First-principles data

crystal	case	functional	remark	result
Si30B8O72 model of borosilicate glass with four B for every 15 Si	one CO2 molecule, at one cell's bottleneck, in a ring of 9 Si, 1 B and 10 O atoms, centred 1.81 Å from the nearest atom of the undisturbed glass, closest contact C to O 2.49 Å, at the transition state	r2SCAN+rVV10	the glass is a bond-switching model	harmonic wavenumber ν̃ of the 7th highest guest mode in a rigid glass matrix 140 1/cm; harmonic wavenumber ν̃ of the 8th highest guest mode in a rigid glass matrix 110 1/cm
amorphous-phase GeS2	one CH4 molecule, lowest-energy interstitial site of one cell, centre 2.98 Å from the nearest pristine host atom, shortest contact with the host H···S 2.77 Å, static configuration	r2SCAN+rVV10	a learned potential made the glass	harmonic wavenumber ν̃ of the 7th highest guest mode in a rigid glass matrix 1320 1/cm; harmonic wavenumber ν̃ of the 8th highest guest mode in a rigid glass matrix 1310 1/cm; harmonic wavenumber ν̃ of the 9th highest guest mode in a rigid glass matrix 1290 1/cm; harmonic wavenumber ν̃ of the 10th highest guest mode in a rigid glass matrix 280 1/cm; harmonic wavenumber ν̃ of the 11th highest guest mode in a rigid glass matrix 200 1/cm; harmonic wavenumber ν̃ of the 12th highest guest mode in a rigid glass matrix 180 1/cm
amorphous Y2Si2O7	one triplet O2 molecule, at one cell's lowest site, centred 2.4 Å from the nearest atom of the undisturbed glass, closest contact O to Y 2.65 Å, at rest	r2SCAN+rVV10	a learned potential made the glass; the search can miss sites where the gas takes an electron or reacts	highest harmonic frequency of the guest (host atoms fixed) 1590 1/cm; 2nd highest harmonic normal-mode frequency of the gas species with the glass network fixed 210 1/cm; 3rd highest harmonic frequency from the guest-only partial Hessian 190 1/cm; harmonic wavenumber ν̃ of the 4th highest guest mode in a rigid glass matrix 180 1/cm; harmonic wavenumber ν̃ of the 5th highest guest mode in a rigid glass matrix 150 1/cm; harmonic wavenumber ν̃ of the 6th highest guest mode in a rigid glass matrix 100 1/cm
amorphous-phase GeSe2	one H2O molecule, transition state at a single cell's bottleneck: centre to nearest atom of the empty glass 2.38 Å, shortest guest–glass separation H···Se 2.55 Å	r2SCAN+rVV10	a learned potential made the glass	harmonic wavenumber ν̃ of the 7th highest guest mode in a rigid glass matrix 170 1/cm; harmonic wavenumber ν̃ of the 8th highest guest mode in a rigid glass matrix 130 1/cm
H-containing amorphous SiBCN (8 at.% H, simulated as Si28B24N54C8H10)	one Xe atom, lowest-energy interstitial site of one cell, centre 3.05 Å from the nearest pristine host atom, shortest contact with the host Xe···N 3.22 Å, static configuration	r2SCAN+rVV10	the glass is a bond-switching model; bonds of the glass change; counted from a lower form of the glass	highest harmonic frequency of the guest (host atoms fixed) 90 1/cm; 2nd highest harmonic normal-mode frequency of the gas species with the glass network fixed 70 1/cm; 3rd highest harmonic frequency from the guest-only partial Hessian 50 1/cm
amorphous-phase As2Se3	one NO molecule, transition state at a single cell's bottleneck: centre to nearest atom of the empty glass 2.4 Å, shortest guest–glass separation N···Se 2.61 Å	r2SCAN+rVV10	a learned potential made the glass; the search can miss sites where the gas takes an electron or reacts	highest harmonic frequency of the guest (host atoms fixed) 1760 1/cm; 2nd highest harmonic normal-mode frequency of the gas species with the glass network fixed 270 1/cm; 3rd highest harmonic frequency from the guest-only partial Hessian 230 1/cm; harmonic wavenumber ν̃ of the 4th highest guest mode in a rigid glass matrix 180 1/cm; harmonic wavenumber ν̃ of the 5th highest guest mode in a rigid glass matrix 140 1/cm
amorphous-phase MgAl2O4	one Ar atom, lowest-energy interstitial site of one cell, centre 2.36 Å from the nearest pristine host atom, shortest contact with the host Ar···Mg 2.55 Å, static configuration	r2SCAN+rVV10	a learned potential made the glass; bonds of the glass change	highest harmonic frequency of the guest (host atoms fixed) 220 1/cm; 2nd highest harmonic normal-mode frequency of the gas species with the glass network fixed 170 1/cm; 3rd highest harmonic frequency from the guest-only partial Hessian 120 1/cm
amorphous-phase Sc2O3	one Ar atom, lowest-energy interstitial site of one cell, centre 0.81 Å from the nearest pristine host atom, shortest contact with the host Ar···O 2.64 Å, static configuration	r2SCAN+rVV10	a learned potential made the glass; bonds of the glass change	highest harmonic frequency of the guest (host atoms fixed) 260 1/cm; 2nd highest harmonic normal-mode frequency of the gas species with the glass network fixed 180 1/cm; 3rd highest harmonic frequency from the guest-only partial Hessian 160 1/cm
amorphous-phase ZrSiO4	one N2 molecule, lowest-energy interstitial site of one cell, centre 2.25 Å from the nearest pristine host atom, shortest contact with the host N···O 2.49 Å, static configuration	r2SCAN+rVV10	a learned potential made the glass	highest harmonic frequency of the guest (host atoms fixed) 2500 1/cm; 2nd highest harmonic normal-mode frequency of the gas species with the glass network fixed 290 1/cm; 3rd highest harmonic frequency from the guest-only partial Hessian 280 1/cm; harmonic wavenumber ν̃ of the 4th highest guest mode in a rigid glass matrix 220 1/cm; harmonic wavenumber ν̃ of the 5th highest guest mode in a rigid glass matrix 190 1/cm; harmonic wavenumber ν̃ of the 6th highest guest mode in a rigid glass matrix 140 1/cm
amorphous-phase TiSi2O6	one NH3 molecule, lowest-energy interstitial site of one cell, centre 2.26 Å from the nearest pristine host atom, shortest contact with the host H···O 1.79 Å, static configuration	r2SCAN+rVV10	a learned potential made the glass; bonds of the glass change	highest harmonic frequency of the guest (host atoms fixed) 3500 1/cm; 2nd highest harmonic normal-mode frequency of the gas species with the glass network fixed 3430 1/cm; 3rd highest harmonic frequency from the guest-only partial Hessian 3260 1/cm; harmonic wavenumber ν̃ of the 4th highest guest mode in a rigid glass matrix 1640 1/cm; harmonic wavenumber ν̃ of the 5th highest guest mode in a rigid glass matrix 1610 1/cm; harmonic wavenumber ν̃ of the 6th highest guest mode in a rigid glass matrix 1320 1/cm